Simulation summary

methylated amorphous SiO2 with 2.8 Si-CH3/nm² and 1.4 OH/nm² (model of SiOCH), reaction O-H* + HfCl4 → O-HfCl3* + HCl, surface cell area 1.45 nm², p = 10 Pa | transition-state theory on optB88-vdW//r2SCAN+rVV10 (remark: not checked against measurements; one patch of a glass that a learned potential made; the slab may have a lower form) | Ea,des of the gaseous product at 250 °C (Arrhenius): 0.28 eV | log10(k_des/s⁻¹) of the gaseous product at 250 °C: 11.3